Compound & Space group & Case & Functional & Remark & Result \\
\hline
gas-phase ligand exchange Pt(MeCp)(CH3)3 + BH3 → PtH(MeCp)(CH3)2 + BH2CH3 & - & - & transition-state theory with Eckart tunneling on PW6B95-D3(BJ)//ωB97X-D3(BJ) & not checked against measurements & base-10 logarithm of the limiting high-pressure rate constant k$_∞$ in cm³ molecule⁻¹ s⁻¹ at 100 °C -22.4; base-10 logarithm of the limiting high-pressure rate constant k$_∞$ in cm³ molecule⁻¹ s⁻¹ at 200 °C -20.6; base-10 logarithm of the limiting high-pressure rate constant k$_∞$ in cm³ molecule⁻¹ s⁻¹ at 300 °C -19.4; base-10 logarithm of the limiting high-pressure rate constant k$_∞$ in cm³ molecule⁻¹ s⁻¹ at 400 °C -18.6 \\
cubic BP & - & Cu interstitial, defect charge +1, carrier-phonon scattering not included & r2SCAN + T-matrix and Boltzmann transport & this method missed its lab check on dopants that give free carriers & lattice heat conductivity for 1 × 10¹⁷ defects per cubic centimetre at room temperature 468 W/m·K; phononic thermal conductivity at room temperature with 1 × 10¹⁸ defects per cubic centimeter 439 W/m·K; k$_L$ (300 K, defect conc. 1e19 cm⁻³) 353 W/m·K; lattice thermal conductivity κ$_L$ (300 K, 1e20 defects/cm³) 188 W/m·K; phononic thermal conductivity at room temperature with 1 × 10²¹ defects per cubic centimetre 58.7 W/m·K \\
zinc-blende ZnSe & F-43m & In on Zn's site & DD-RSH-CAM & - & distance between In and its nearest neighbor Se in the -1 charge state 2.72 Å; displacement of In from the lattice site in charge state -1 1.37 Å \\
solution-phase oxidation by HO$_2$⁻ of the In–P linkage in In(OH)$_2$(H$_2$O)–PH$_2$ (a cluster mimicking InP, with water as solvent) & - & 3 additional explicit water molecules, 1 M etchant, stepwise oxidation & r2SCAN-D4/SMD//B3LYP-D4 & this method missed its lab check; the change with temperature is unreliable; B3LYP-D4 and ωB97M-V disagree, so the saddle may be misplaced; the metal has fewer neighbors than in many solids, so may react far more easily than its film; the metal may hold too few waters; ωB97M-V's barriers on metals are below measured ones & decadic logarithm of the Eyring–Polanyi rate per bond in s⁻¹ at 80 °C with etchant at 1 mol dm⁻³ 3.7 \\
BN & F-43m & B-site Ni, most stable configuration of each charge state & DD-r2SCAN & not checked against measurements & relaxation volume ΔV$_{rel}$ of the +1 charge state, Fermi energy at the valence band edge 8.1 Å³; relaxation volume for q = +1, E$_F$ at the CBM 8.7 Å³; strain derivative of the defect formation energy, dE_f/dε, for biaxial tension in the (001) plane, q = +1, E$_F$ at the VBM -324 meV/%; dE_f/dε for uniaxial stress ∥ [110] (ε > 0 in tension, q = +1, E$_F$ = E$_{VBM}$, min. over orientations) -192 meV/%; strain coefficient of the formation energy (tension positive) for uniaxial loading along [110] with free lateral relaxation, most positive over orientations, charge +1, Fermi level at E$_V$ -135 meV/% \\
reaction Ir(Cp)* → Ir* + (Cp)* on Ir(211) & - & - & rev-vdW-DF2 & this method missed its lab check; no saddle, and the path may rise further & peak energy of the proposed reaction pathway with respect to the adsorbed reactant 0.61 eV \\
acid dissociation [Mn(H$_2$PO$_4$)(H$_2$O)$_5$]⁺ ⇌ [Mn(HPO$_4$)(H$_2$O)$_5$] + H⁺ in water & - & ligand, in any protonation state: phosphate & r2SCAN-D4/SMD//B3LYP-D4 with 12 explicit outer waters & the same calculation in ωB97M-V/SMD missed its lab check; the method's mean absolute error on like measurements is 2.6 log units & dissociation constant (pKa, 25 °C) 3.5 \\
amorphous indium gallium oxide (In:Ga = 1:2 in atomic ratio) with interstitial hydrogen & - & averaged across sites, E$_F$ at the CBM, relative to half the H$_2$ energy & r2SCAN meta-GGA & a learned potential made the glass; not checked against measurements; some of its traps are shallow in r2SCAN, and may ionise in a larger cell & energy of formation for charge state -1 0.82 eV \\
the reaction CHCCHCC* → CCHCC* + CH* on Ru(0001) & - & - & RPBE//rev-vdW-DF2 & not checked against measurements & surface reaction energy ΔE, each adsorbate in its own cell 0.09 eV \\
Tl-substituted SiGe (F-43m, Ge-site dopant fraction 6.25%, dopant concentration 1.5×10²¹ cm⁻³) & - & atomically ordered alloy, neutral dopants on a regular lattice, r2SCAN cell of the dopant-free crystal, SOC off & HSE06 on r2SCAN geometries & not checked against measurements & unfolded spectral weight at the Fermi level 67 %; thallium admixture in the band at the Fermi energy 11 %; pre-doping band weight on the replaced atom at E$_F$ 3.7 % \\
amorphous InGaZnO4 (cooled at 3 K/ps) & - & O atom (bonded to 1 In, 1 Ga and 1 Zn; 2.59 Å from the defect) at interstitial H (charge -1; as a hydroxyl; nearest metals Ga at 2.4 Å, In at 2.5 Å, Zn at 2.6 Å, In at 2.6 Å and Ga at 3.5 Å) & LAK on r2SCAN geometries & such values missed their lab check; a learned potential made the glass; metals trap two of the electrons, and in HSE06 such forms are almost never as stable as charge +1; includes a lasting rearrangement of the glass & oxygen-17 quadrupolar coupling C_Q 5.24 MHz \\
gas-phase reaction Al(CH3)I2 → AlI + CH3I & - & - & r2SCAN+rVV10//PBE0-D3(BJ) & the same calculation in ωB97M-V missed its lab check on main-group barriers & one-step enthalpy of activation, 298 K 365.4 kJ mol⁻¹ \\